DFT results

When the Mn-decorated Σ17 [001](530) symmetric tilt GB of bcc-Mo (solute in place of Mo, solute density per area 3.46 nm⁻²) is calculated with LDA + Landauer transport (remark: the same calculation in r2SCAN missed its lab check on pure metals' clean boundaries; what a magnetic solute adds depends strongly on the functional; the functionals differ on the solute's moment; may not be converged; its magnetic state is unsure), the added area-specific resistance vs. the undoped boundary is -0.056 fΩ m², the specific resistance (resistance × area) is 0.737 fΩ m², the mean electron reflection probability is 48.0 % and the Landauer conductance divided by cross-sectional area is 0.6512 ×10¹⁵ S/m².
When Zn at the Σ5(001) twist GB in fcc Ir (solute in place of Ir, solute density per area 2.71 nm⁻²) is calculated with r2SCAN + Landauer transport (remark: this method missed its lab check on pure metals' clean boundaries; may not be converged), the added area-specific resistance vs. the undoped boundary is 0.198 fΩ m², the specific resistance (resistance × area) is 0.802 fΩ m², the mean electron reflection probability is 61.9 % and the Landauer conductance divided by cross-sectional area is 0.7720 ×10¹⁵ S/m².
When Ni at the Σ9 (221)[1-10] symmetric tilt grain boundary in fcc Rh (substituting for Rh, 2.31 solute atoms per nm²) is calculated with r2SCAN + Landauer transport (remark: this method missed its lab check on pure metals' clean boundaries; what a magnetic solute adds depends strongly on the functional; the functionals differ on the solute's moment; may not be converged), the added area-specific resistance vs. the undoped boundary is 0.051 fΩ m², the specific resistance (resistance × area) is 0.455 fΩ m², the mean electron reflection probability is 50.7 % and the Landauer conductance divided by cross-sectional area is 1.113 ×10¹⁵ S/m².
When Mo_Al substitution at the (112)[11̄0] STGB in θ-CuAl₂ (solute coverage 1.21 atoms/nm²) is calculated with r2SCAN + Landauer transport (remark: this method missed its lab check on pure metals' clean boundaries; may include another fault beside the boundary; a lower structure may exist; may not be converged), the added area-specific resistance vs. the undoped boundary is 0.311 fΩ m², the specific resistance (resistance × area) is 0.899 fΩ m², the mean electron reflection probability is 47.2 % and the Landauer conductance divided by cross-sectional area is 0.5249 ×10¹⁵ S/m².